{"formula": "V_O near the a-La2O3/a-SiO2 interface", "case": "2.4 Å into the amorphous La2O3 from interface 1, total charge 0, reaction: the O vacancy + H2 → 2 H on its cations", "xc": "RPBE", "remark": "one path at one site in one model; a doubtful saddle; no saddle lies above both ends; a lower spin state wasn't relaxed; not checked against measurements", "energy of the transition state relative to the neutral site alone and H2 in the gas [eV]": 0.44}
{"formula": "regular Si-O bond near the interface of HfO2/nitrided SiO2 on Si(001)", "case": "1.4 Å into the amorphous SiO2 from interface 2, the first interface of SiO2 with HfO2, total charge 0, reaction: Si-O + H2 → Si-H + H-O", "xc": "RPBE", "remark": "one path at one site in one model; an end point may not be fully relaxed; not checked against measurements", "energy of the transition state relative to the neutral site alone and H2 in the gas [eV]": 2.43, "energy of the final state relative to the neutral site alone and H2 in the gas [eV]": 1.86}
{"formula": "intact Si–O bond near the interface of HfO2/SiO2 on Si0.75Ge0.25(001) strained to match Si", "case": "1.7 Å into the amorphous SiO2 from interface 1, the upper (001) face of Si0.75Ge0.25 against SiO2, total charge 0, reaction: among the atoms of Si-O + H2, a step that breaks Hf-H and H-H and forms O-H and Si-H", "xc": "r²SCAN+rVV10", "remark": "one path at one site in one model; a more direct path may be much lower; not checked against measurements", "energy of the transition state relative to the neutral site alone and H2 in the gas [eV]": 2.62}
{"formula": "regular Si-O bond in the interfacial region of orthorhombic Hf0.5Zr0.5O2(100) on amorphous SiO2", "case": "0.1 Å into the amorphous SiO2 from interface 2, total charge 0, reaction: among the atoms of Si-O + H2, a step that breaks Si-O and H-H and forms Zr-O, Si-H and O-H", "xc": "r²SCAN", "remark": "one path at one site in one model; a more direct path may be much lower; not checked against measurements", "energy of the transition state relative to the neutral site alone and H2 in the gas [eV]": 2.59}